r2SCAN meta-GGA predicts that the (001) double perovskite tricalcium tungstate surface (O-terminated, with Ca beneath and, on the other side, O-terminated, with O and CaW beneath) has an average surface energy of 1.13 J/m², an ESS − EV (filled surface states) of 0.61 eV and an isotropic part of the mean tensile surface stress of 0.3 N/m.

r2SCAN+rVV10 predicts that the (010) BiTe2Br4 surface in #2 (Te-terminated, with Br beneath and, on the other side, Br-terminated, with BiBr beneath) has an average surface energy of 0.23 J/m², an ESS − EV (filled surface states) of 0.21 eV and an isotropic part of the mean tensile surface stress of 0.0 N/m.

r2SCAN meta-GGA predicts that the (001) Na4AuTl surface in #69 (Na-terminated, with 2 Au beneath and, on the other side, terminated by 2 Na, with Tl beneath) has an average surface energy of 0.40 J/m² and an isotropic part of the mean tensile surface stress of 0.6 N/m.

r2SCAN meta-GGA gives the (10-11) surface of Zr5Sn2C3 in R-3m (ending in Zr over C, Sn, Zr and Zr and, on the other side, ending in Sn over Zr, Zr, C, C and Zr) an average surface energy of 1.90 J/m² and an isotropic part of the mean tensile surface stress of 2.2 N/m.

r2SCAN meta-GGA predicts that the (111) MnAl10 surface in #227 (terminated by 3 Al, with 3 Al and 3 Al beneath and, on the other side, terminated by 6 Al, with 3 Al beneath) has an average surface energy of 0.99 J/m² and an isotropic part of the mean tensile surface stress of 2.2 N/m.

r2SCAN meta-GGA gives the (101) Nb3Si surface in #82 (Nb-terminated, with Nb and Nb beneath and, on the other side, Si-terminated, with Nb and 2 Nb beneath) an average surface energy of 2.47 J/m² and an isotropic part of the mean tensile surface stress of 2.5 N/m.

r2SCAN+U gives the (11-1) SrNiRuO6 surface in #5 (terminated by 0.5 O (out of 2 O), with 2 O and Ni beneath and, on the other side, terminated by 1.5 O (out of 2 O), with Ru beneath) an average surface energy of 0.55 J/m² and an isotropic part of the mean tensile surface stress of 0.5 N/m.

r2SCAN meta-GGA gives the (100) Ru2MnAl surface in #225 (terminated by 2 Ru, with MnAl beneath and, on the other side, MnAl-terminated, with 2 Ru beneath) an average surface energy of 2.75 J/m² and an isotropic part of the mean tensile surface stress of 1.0 N/m.

r2SCAN meta-GGA predicts that the (0001) Zr2NiAs2 surface in #194 (Zr-terminated, with As beneath and, on the other side, NiAs-terminated, with Zr beneath) has an average surface energy of 2.11 J/m² and an isotropic part of the mean tensile surface stress of -0.1 N/m.

r2SCAN+rVV10 gives the (01-120) MgCd4S5 surface in #160 (MgCd4S5-terminated, with MgCd4S5 beneath) an average surface energy of 0.62 J/m² and an isotropic part of the mean tensile surface stress of 0.1 N/m.

r2SCAN meta-GGA gives the (001) D022 TaNi3 surface (terminated by 2 Ni, with TaNi beneath and, on the other side, TaNi-terminated, with 2 Ni beneath) an average surface energy of 2.79 J/m² and an isotropic part of the mean tensile surface stress of 2.9 N/m.

r2SCAN meta-GGA gives the (310) surface of ZnBe3Se4 in P-43m (ending in Zn (out of ZnBeSe2) over Se (out of Be2Se2), ZnBeSe (out of ZnBeSe2), BeSe2 (out of Be2Se2) and ZnBeSe2 and, on the other side, ending in Be (out of Be2Se2) over Se (out of ZnBeSe2), Be2Se (out of Be2Se2), BeSe2 (out of ZnBeSe2) and Be2Se2) an average surface energy of 0.75 J/m², an unoccupied surface-state position below the conduction band edge of 0.36 eV and an isotropic part of the mean tensile surface stress of -0.2 N/m.